LiTiON [Pmmn]
functional: r²SCAN
d_NN(Ti–O): 1.99 angstrom
d_NN(Li–O): 2.04 angstrom
d_NN(Ti–N): 2.04 angstrom

LaPdPtGe2 [P4/nmm]
functional: r²SCAN
d_NN(Pt–Ge): 2.50 angstrom
d_NN(Pd–Ge): 2.55 angstrom
d_NN(La–Ge): 3.30 angstrom

Rb3Na2UF9 [P-3m1]
functional: r2SCAN+U
d_NN(U–F): 2.18 angstrom
d_NN(Na–F): 2.20 angstrom
d_NN(Rb–F): 2.69 angstrom

La2TeO5 [P21/c]
functional: r²SCAN
d_NN(Te–O): 1.87 angstrom
d_NN(La–O): 2.33 angstrom

NbRh2Zn [I4/mmm]
functional: r²SCAN
d_NN(Nb–Rh): 2.69 angstrom
d_NN(Rh–Zn): 2.69 angstrom

Ru2CrSi [P4/mmm]
functional: r²SCAN
d_NN(Ru–Cr): 2.55 angstrom
d_NN(Ru–Si): 2.55 angstrom

La3TeI7 [P3m1]
functional: r2SCAN+rVV10
d_NN(La–Te): 3.11 angstrom
d_NN(La–I): 3.18 angstrom

MgMn2(BO3)2 [R-3]
functional: r2SCAN+U
d_NN(B–O): 1.38 angstrom
d_NN(Mg–O): 2.09 angstrom
d_NN(Mn–O): 2.10 angstrom

VRhH [P4/mmm]
functional: r²SCAN
d_NN(Rh–H): 1.90 angstrom
d_NN(V–H): 1.95 angstrom

MgPu2Br6 [C2/m]
functional: r2SCAN+rVV10
d_NN(Mg–Br): 2.69 angstrom
d_NN(Pu–Br): 2.94 angstrom

MnRh4Sn2 [R-3m]
functional: r²SCAN
d_NN(Rh–Sn): 2.62 angstrom
d_NN(Mn–Rh): 2.65 angstrom

VMo2B4 [Immm]
functional: r²SCAN
first-neighbor distance r(B–B): 1.72 angstrom
d_NN(Mo–B): 2.28 angstrom
d_NN(V–B): 2.33 angstrom

CrPt2Cu [Pmmm]
functional: r²SCAN
d_NN(Pt–Cu): 2.66 angstrom
d_NN(Cr–Pt): 2.68 angstrom

TiFeRhSi [F-43m]
functional: r²SCAN
d_NN(Fe–Si): 2.55 angstrom
d_NN(Ti–Fe): 2.55 angstrom
d_NN(Ti–Rh): 2.55 angstrom

LaMg4Zn8 [I4/mmm]
functional: r²SCAN
first-neighbor distance r(Zn–Zn): 2.59 angstrom
d_NN(Mg–Zn): 2.83 angstrom
d_NN(La–Mg): 3.27 angstrom

Na2Pb3I8 [C2/m]
functional: r2SCAN+rVV10
d_NN(Na–I): 3.10 angstrom
d_NN(Pb–I): 3.14 angstrom